Simulation summary

1. orthorhombic BN (Fmm2), freestanding sheet, 3-layer stack: LDA electron affinity 2.35 eV [experimental value: BN (cubic, F-43m): electron affinity -0.3 eV]
2. GeSi7 (P-43m), neutral Si-on-Ge antisite, 32-atom cell: AM05 calculated widest gap near the Fermi level 0.428 eV, calculated gap between filled and empty levels 0.428 eV